{"formula": "wurtzite AlN", "sg": "P63mc", "case": "Na on Al's site, charge +2, spin 1, about C3v symmetry, nucleus: Na with 4 N at 2.21 to 2.28 Å, part of the defect, 2.21 Å from the atom with the most spin", "xc": "DD-PBE0 on HSE06 geometries", "remark": "the ground state is unsure; may be spin-contaminated; the isotropic part lacks core polarization", "²³Na isotropic hyperfine coupling constant [MHz]": 65.7, "b(²³Na) [A∥ = a + 2b] [MHz]": -10.7}
{"formula": "wurtzite zinc(II) oxide", "sg": "P63mc", "case": "Ag_Zn-Na_Zn pair, charge 0, spin 1, about Cs symmetry, nucleus: Na with 4 O at 2.17 to 2.24 Å, part of the defect, 3.2 Å from the atom with the most spin", "xc": "DD-PBE0 on HSE06 geometries", "remark": "the isotropic part lacks core polarization", "²³Na isotropic hyperfine coupling constant [MHz]": -1.46, "b(²³Na) [A∥ = a + 2b] [MHz]": 0.55}
{"formula": "magnesia", "sg": "Fm-3m", "case": "Na_Mg-H_i pair, charge -1, spin 1/2, about C3v symmetry, nucleus: Na with 1 H at 1.84 Å and 6 O at 2.18 to 2.30 Å, part of the defect, 1.84 Å from the atom with the most spin", "xc": "PBEsol on HSE06 geometries", "remark": "this charge is never the stable one; the isotropic part lacks core polarization", "²³Na isotropic hyperfine coupling constant [MHz]": 6.30, "b(²³Na) [A∥ = a + 2b] [MHz]": 4.18}